Task: estimate the r²SCAN result for tetragonal Y$_{4}$La (space group I4/m).
Answer: distance between nearest yttrium atoms 3.63 Å and closest La–Y contact distance 3.65 Å

Task: estimate the r²SCAN result for orthorhombic NiErC$_{2}$ (space group Amm2).
Answer: mean Bader effective charge Q$_{B}$ of Er 1.81 e, mean Bader effective charge Q$_{B}$ of Ni 0.12 e and mean Bader effective charge Q$_{B}$ of C -0.96 e

Q: What does r²SCAN give for monoclinic KCOF$_{3}$ (potassium trifluoromethoxide) (space group P2$_{1}$/c)?
A: The ΔE$_{hull}$ is 7 meV atom⁻¹, the energy of cohesion is 4.47 eV/atom and the ρ$_{calc}$ is 2.51 g/cc.

Task: estimate the r²SCAN result for orthorhombic Sn$_{2}$Cr (space group Fddd).
Answer: V$_{zz}$(Cr) -2.41 ×10²¹ V/m², quadrupole asymmetry parameter for chromium 0.32, modulus of the chromium nuclear quadrupole coupling e²Qq/h 8.73 MHz and maximum chromium nuclear quadrupole resonance (NQR) frequency 4.44 MHz

Q: What does r²SCAN give for monoclinic MnLi$_{4}$Si$_{2}$S$_{7}$ (space group Cc)?
A: The conduction-band effective mass is 26.00 m0.

Task: estimate the r²SCAN+U+rVV10 result for monoclinic MnSrCsCl$_{6}$ (space group C2).
Answer: μ_0M_s 0.15 T

Q: What does r²SCAN give for orthorhombic Co$_{4}$Hf$_{3}$Sc (space group Pmmm)?
A: The modulus of rigidity is 82.3 GPa, the Young's modulus is 207 GPa, the negative ratio of transverse to axial strain is 0.26, the ρ$_{calc}$ is 10.7 g/cc, the B is 142 GPa and the universal anisotropy is 0.01.

Q: What does HSE06 give for C12H16Cl2CuN4O8 (space group P-1)?
A: The maximum absolute site-projected moment within Cu spheres is 0.71 μ_B.

Task: estimate the r²SCAN result for orthorhombic BaO$_{2}$ (barium peroxide) (space group Pnma).
Answer: Pugh's ratio B/G 1.81, speed of sound (longitudinal) 4.53 km/s, transverse elastic wave velocity v$_{t}$ 2.55 km/s, average sound velocity 2.84 km/s, Θ$_{D}$ 331 K and glass limit of κ$_{lat}$ 0.82 W/m-K

Q: What does r²SCAN give for monoclinic WNa$_{3}$KO$_{5}$ (space group C2/m)?
A: The electron effective mass m$_{e}$* at 6° from a is 2.3 m0, the effective electron mass at 6° to the ab-plane normal is 15 m0 and the m$_{e}$*[010] is 24 m0.

Q: What does r²SCAN shifted to the HSE06 gap give for Rb3Ho(BO3)2 (space group P-3m1)?
A: The index of refraction at 589 nm for light polarized perpendicular to the c-axis is 1.68 and the refractive index n$_{c}$ at 589 nm is 1.63.

Q: What does HSE06 give for monoclinic AuAsTe (space group Cm)?
A: The calculated E$_{g}$^SOC is 0.00 eV.